## GaAlP2 (Pmn21)
MACE-MPA-0+D3(BJ) (machine-learned potential) results
V/N: 20.3 Å3/atom

## rhombohedral LuAlO₃ (R32, No. 155)
DFT-PBEsol results
V/N: 11.0 Å3/atom